DFT results

According to r²SCAN, Sc<sub>8</sub>As<sub>4</sub>S<sub>3</sub>(001) surface (C2/m, monoclinic) has a surface energy of 0.69 J/m².

At the r²SCAN level, the (102) surface of LiAlS2 (I-42d) shows a surface energy of 0.75 J/m².

At the r2SCAN+rVV10 level, the (001) surface of AgZnInSe3 (I-42d) shows a surface energy of 0.57 J/m².

According to r2SCAN+rVV10, 4H-SnS<sub>2</sub>(10-10) surface (P6<sub>3</sub>mc, hexagonal) has a surface energy of 0.57 J/m².

At the r2SCAN+rVV10 level, the (100) surface of Sr4PbAs4 (P-43n) (remark: may be polar) shows a surface energy of 0.59 J/m².

According to r²SCAN, the (10-10) surface of ScCrC2 (P63/mmc) has a surface energy of 1.93 J/m².

At the r²SCAN level, Tb<sub>3</sub>GaO<sub>6</sub>(221) surface (Cmc2<sub>1</sub>, orthorhombic) (remark: may be polar) shows a surface energy of 1.28 J/m².

According to r²SCAN, the (100) surface of orthorhombic Y2W3O12 (Pbcn) has a surface energy of 0.40 J/m².

At the r²SCAN level, LiAgTiF<sub>6</sub>(11-21) surface (P321, trigonal) (remark: may be polar) shows a surface energy of 0.31 J/m².

According to r2SCAN+rVV10, the (0001) surface of Hf2Te3 (R-3) has a surface energy of 0.78 J/m².

According to r²SCAN, ordered MgSn<sub>0.5</sub>Ge<sub>0.5</sub>As<sub>0.0625</sub>P<sub>1.9375</sub>(1-10) surface (P1, triclinic) has a surface energy of 0.80 J/m².

At the r²SCAN level, the (001) surface of Sc5Sn4 (Pnma) shows a surface energy of 1.19 J/m².

According to r²SCAN, hollandite-type KCr<sub>4</sub>O<sub>8</sub>(110) surface has a surface energy of 0.93 J/m².

At the r2SCAN+rVV10 level, CaAl<sub>5</sub>(0001) surface (P6/mmm, hexagonal) shows a surface energy of 1.00 J/m².

According to r²SCAN, MgV<sub>47</sub>N<sub>24</sub>(11-1) surface (Cm, monoclinic) has a surface energy of 2.66 J/m².

At the r2SCAN+rVV10 level, the (10-1) surface of K2Pb2Te3 (C2/c) shows a surface energy of 0.32 J/m².

According to r²SCAN, Zr<sub>2</sub>Ti<sub>3</sub>Ge<sub>4</sub>(20-1) surface (P2<sub>1</sub>/c, monoclinic) has a surface energy of 1.99 J/m².

At the r²SCAN level, Mg<sub>2</sub>NbN<sub>3</sub>(10-1) surface (P2<sub>1</sub>/c, monoclinic) shows a surface energy of 1.20 J/m².

According to r²SCAN, ScIn<sub>7</sub>Si<sub>8</sub>O<sub>28</sub>(11-3) surface (C2, monoclinic) has a surface energy of 1.38 J/m².

At the r²SCAN level, the (210) surface of FeCo4 (I4/m) shows a surface energy of 2.66 J/m².

According to r²SCAN, MgZr(BO<sub>3</sub>)<sub>2</sub>(10-14) surface (R-3, rhombohedral) has a surface energy of 1.04 J/m².

According to r²SCAN, TiNbAs(101) surface (Pnma, orthorhombic) has a surface energy of 1.80 J/m².

At the r²SCAN level, RbNbN<sub>2</sub>(101) surface (Pbca, orthorhombic) shows a surface energy of 1.45 J/m².

According to r2SCAN+rVV10, the (001) surface of Na3SF (Pnma) (remark: perhaps lowered by a distortion) has a surface energy of 0.47 J/m².